{"formula": "Cu3Nb2N3S", "sg": "P63/mmc", "xc": "r2SCAN+rVV10", "density [g/cm³]": 6.57, "decomposition energy (negative if stable) [meV atom⁻¹]": 265, "crystal binding energy relative to isolated atoms [eV/atom]": 5.31, "N(EF) [per eV per atom]": 0.26}
{"formula": "Sc3AlN4", "sg": "Cmc2_1, #36", "xc": "r2SCAN meta-GGA", "density [g/cm³]": 4.07, "decomposition energy (negative if stable) [meV atom⁻¹]": 38, "crystal binding energy relative to isolated atoms [eV/atom]": 6.36}
{"formula": "La2SnS", "sg": "R-3m, #166", "xc": "r2SCAN+rVV10", "density [g/cm³]": 5.88, "decomposition energy (negative if stable) [meV atom⁻¹]": 91, "crystal binding energy relative to isolated atoms [eV/atom]": 5.36, "N(EF) [per eV per atom]": 0.42}
{"formula": "Ag2TeO2", "sg": "P2_1, #4", "xc": "r2SCAN+rVV10", "density [g/cm³]": 7.67, "decomposition energy (negative if stable) [meV atom⁻¹]": 188, "crystal binding energy relative to isolated atoms [eV/atom]": 3.39, "N(EF) [per eV per atom]": 0.20}